Compound  Case  Theory  Remark  net Mo growth per cycle at 200 °C [atoms/nm²]  net Mo growth per cycle at 300 °C [atoms/nm²]  net Mo growth per cycle at 400 °C [atoms/nm²]
two-step molybdenum thermal ALD on a Mo(110) substrate with a MoOCl3–AlH3(N(CH3)3) pulse sequence  doses: 10 Pa for 2 s then 100 Pa for 10 s, with 5 s purges  a mean-field microkinetic model on RPBE//rev-vdW-DF2 (worse than guessing on published processes)  this model missed its lab check; saturation is unsure, as dense layers rebuild the surface; the cycles deposit an excess of the co-reactant's metal, off the film's composition; the co-reactant alone keeps depositing its own metal  26  22  20